{"formula": "Mn2FeGaAl2", "sg": "Pmmm", "xc": "DFT (r2SCAN)", "cell volume per atom [Å³ per atom]": 13.6}
{"formula": "SrCu6HgIn6O14", "sg": "R-3, rhombohedral", "xc": "DFT (PBEsol)", "ρ_calc [g cm⁻³]": 6.57, "decomposition energy ΔEd (compound minus competing phases) [meV atom⁻¹]": 44}